Task: estimate the PBEsol on HSE06 geometries result for substitutional vanadium in diamond cubic silicon (charge -1, spin 1, about Td symmetry, nucleus: Si with 4 Si at 2.35 to 2.36 Å, 5.95 Å from the atom with the most spin, mean of 12 alike) (remark: the isotropic part lacks core polarization).
Answer: isotropic part of the ²⁹Si hyperfine tensor 1.51 MHz and ²⁹Si anisotropic hyperfine parameter b (with A∥ = a + 2b) 0.08 MHz